At the DFT (PBEsol) level, Ti on the Ta site in tetragonal ditantalum silicide [I4/mcm] (substituted fraction x = 1/16) shows a mean density of states in a window of roughly ±0.4 eV centred on EF of 0.595 states/eV per atom.